Formula, Theory, Remark, Result
single Cs atom on freestanding 1H-MoTe2 monolayer with an Te divacancy formed by removing the top and bottom Te atoms of one column, HSE06+rVV10 on r²SCAN+rVV10 geometries, not checked against measurements, barrier to pass through the sheet from where it lands 1.14 eV
one Br atom on free-standing graphene with a divacancy whose 4 rim atoms each carry one H, HSE06-D3(BJ) on r²SCAN+rVV10 geometries, "r2SCAN+rVV10 missed the one such barrier measured; the atom probably desorbs more easily than it passes; partly strain, at r2SCAN+rVV10's lattice constant", barrier to pass through the sheet from where it lands 4.63 eV
one Hf atom on free-standing monolayer 1H-TaS2 with O in place of one S of the upper face, RPBE on rev-vdW-DF2 geometries, not checked against measurements, barrier to pass through the sheet from where it lands (from above) 2.88 eV; barrier to pass through the sheet from where it lands (from below) 2.51 eV
one Ga atom on free-standing monolayer 1H-WSe2 with O in place of one Se of the upper face, RPBE on r²SCAN+rVV10 geometries, not checked against measurements, barrier to pass through the sheet from where it lands (from above) 3.95 eV; barrier to pass through the sheet from where it lands (from below) 3.66 eV
lone zirconium atom on a free-standing one-layer 1T-ZrS2 membrane with one missing S atom in the top face, RPBE on r²SCAN+rVV10 geometries, not checked against measurements; a trap on the path costs more to leave, barrier to pass through the sheet from where it lands (from above) 1.00 eV; barrier to pass through the sheet from where it lands (from below) 1.71 eV
single Ca atom on unsupported 1H-phase MoTe2 monolayer with one substitutional O at an upper-face Te site, RPBE on r²SCAN+rVV10 geometries, not checked against measurements, barrier to pass through the sheet from where it lands (from above) 3.32 eV; barrier to pass through the sheet from where it lands (from below) 1.93 eV
"one Cd adatom on free-standing graphene with an alternating N,O rim-substituted divacancy (4 substituted sites)", rev-vdW-DF2 on r²SCAN+rVV10 geometries, not checked against measurements, barrier to pass through the sheet from where it lands 1.33 eV
"one Cr atom on free-standing monolayer 1H-MoS2 with one S vacancy in the upper face, at 2% biaxial tension", HSE06+rVV10 on r²SCAN+rVV10 geometries, not checked against measurements; the top is a crossing of two electronic states; assumes that the spin changes freely, barrier to pass through the sheet from where it lands (from above) 4.25 eV; barrier to pass through the sheet from where it lands (from below) 3.36 eV
one O atom on free-standing graphene with a six-atom hole (one ring) whose 6 rim atoms each carry one F, HSE06-D3(BJ) on r²SCAN+rVV10 geometries, "r2SCAN+rVV10 missed the one such barrier measured; only between two bound sites, not for getting free; partly strain, at r2SCAN+rVV10's lattice constant", barrier to pass through the sheet from where it lands 1.42 eV
"one scandium atom on an unsupported 1T-PtS2 monolayer with two sulfur vacancies, one on each side, at the closest possible distance", rev-vdW-DF2 on r²SCAN+rVV10 geometries, not checked against measurements; the empty opening is metastable; a trap on the path costs more to leave; leaving the opening costs more, barrier to pass through the sheet from where it lands 0.45 eV
one N atom on free-standing graphene with a divacancy rebuilt as three pentagons and three heptagons, HSE06-D3(BJ) on r²SCAN+rVV10 geometries, "r2SCAN+rVV10 missed the one such barrier measured; bonds of the sheet break open; only between two bound sites, not for getting free; leaving the opening costs more; partly strain, at r2SCAN+rVV10's lattice constant", barrier to pass through the sheet from where it lands 0.07 eV
one Nb adatom on unsupported monolayer graphene bearing a divacancy in the 555-777 configuration, r²SCAN+rVV10, not checked against measurements, barrier to pass through the sheet from where it lands 3.21 eV
one platinum atom on free-standing monolayer 1H-TaS2 with one tantalum vacancy, r²SCAN+rVV10 on rev-vdW-DF2 geometries, "not checked against measurements; a trap on the path costs more to leave; leaving the opening costs more; noisy, as this method makes the sheet falsely magnetic", barrier to pass through the sheet from where it lands 0.09 eV
one S atom on free-standing pristine graphene, rev-vdW-DF2 on r²SCAN+rVV10 geometries, "r2SCAN+rVV10 missed the one such barrier measured; bonds of the sheet break open; the atom probably desorbs more easily than it passes; partly strain, at r2SCAN+rVV10's lattice constant", barrier to pass through the sheet from where it lands 9.20 eV
"one niobium atom on an unsupported 1T-TiS2 monolayer with two sulfur vacancies, one on each side, at the closest possible distance", r²SCAN+rVV10, not checked against measurements; the empty opening is metastable; a trap on the path costs more to leave; assumes that the spin changes freely, barrier to pass through the sheet from where it lands 0.63 eV
one Y atom on free-standing monolayer 1H-MoTe2 with one Te vacancy in the upper face, rev-vdW-DF2 on r²SCAN+rVV10 geometries, "not checked against measurements; from below, a trap on the path costs more to leave; the highest hop lies on one face, not in the crossing", barrier to pass through the sheet from where it lands (from above) 3.73 eV; barrier to pass through the sheet from where it lands (from below) 0.25 eV
one O atom on free-standing monolayer h-BN with a six-atom hole (one ring), r²SCAN+rVV10, "r2SCAN+rVV10 missed the one such barrier measured; the atom falls into the opening, which then holds it; leaving the opening costs more", barrier to pass through the sheet from where it lands 0.00 eV
"one Ta atom on free-standing monolayer 1H-MoS2 with two S vacancies, one in each face and as close as they can be, at 6% biaxial tension", RPBE on r²SCAN+rVV10 geometries, not checked against measurements; leaving the opening costs more, barrier to pass through the sheet from where it lands 1.46 eV
one Br atom on a free-standing trigonal-prismatic (1H) MoS2 monolayer with one upper-plane S atom exchanged for O, HSE06-D3(BJ) on r²SCAN+rVV10 geometries, "r2SCAN+rVV10 missed the one such barrier measured; bonds of the sheet break open; new bonds form within the sheet; the atom probably desorbs more easily than it passes; partly strain, at r2SCAN+rVV10's lattice constant", barrier to pass through the sheet from where it lands (from above) 7.80 eV; barrier to pass through the sheet from where it lands (from below) 7.95 eV
one Cl atom on a free-standing hexagonal BN monolayer with one N atom and its three nearest neighbours removed and each of the 6 pore-edge atoms saturated by one H, HSE06-D3(BJ) on r²SCAN+rVV10 geometries, "r2SCAN+rVV10 missed the one such barrier measured; the atom probably desorbs more easily than it passes; partly strain, at r2SCAN+rVV10's lattice constant", barrier to pass through the sheet from where it lands 1.37 eV
single Re atom on freestanding 1H-WSe2 monolayer with two adjacent Se column vacancies (four Se atoms missing), rev-vdW-DF2 on r²SCAN+rVV10 geometries, not checked against measurements; leaving the opening costs more, barrier to pass through the sheet from where it lands 0.62 eV
one C atom on free-standing graphene with a divacancy whose 4 rim atoms are replaced by N, rev-vdW-DF2 on r²SCAN+rVV10 geometries, "r2SCAN+rVV10 missed the one such barrier measured; only between two bound sites, not for getting free; leaving the opening costs more; changing places with one of the sheet's atoms may be far easier; partly strain, at r2SCAN+rVV10's lattice constant", barrier to pass through the sheet from where it lands 0.09 eV
one magnesium atom on an unsupported 1H-WSe2 monolayer with two neighbouring selenium vacancies on the upper side, rev-vdW-DF2 on r²SCAN+rVV10 geometries, not checked against measurements; assumes that the spin changes freely, barrier to pass through the sheet from where it lands (from above) 3.43 eV; barrier to pass through the sheet from where it lands (from below) 2.47 eV
single Hf atom on freestanding 1H-MoSe2 monolayer with two adjacent Se column vacancies (four Se atoms missing), HSE06+rVV10 on r²SCAN+rVV10 geometries, not checked against measurements; leaving the opening costs more, barrier to pass through the sheet from where it lands 1.25 eV